h-boron nitride, interstitial palladium atom (Pd<sub>i</sub>); HSE06 hybrid DFT; distance from the Pd atom to its nearest neighbour, N (charge +2) 2.33 Å; distance from the Pd atom to its nearest neighbour, N (charge +1) 2.12 Å; distance from the Pd atom to its nearest neighbour, B (charge 0) 2.12 Å; distance from the Pd atom to its nearest neighbour, B (charge -2) 2.14 Å
wurtzite aluminum nitride, substitutional palladium on the aluminum site (Pd<sub>Al</sub>); HSE06 hybrid DFT; distance from the Pd atom to its nearest neighbour, N (charge +2) 1.95 Å; displacement of the Pd atom from the lattice site (charge +2) 0.12 Å; distance from the Pd atom to its nearest neighbour, N (charge +1) 1.99 Å; displacement of the Pd atom from the lattice site (charge +1) 0.10 Å; distance from the Pd atom to its nearest neighbour, N (charge 0) 2.07 Å; displacement of the Pd atom from the lattice site (charge 0) 0.01 Å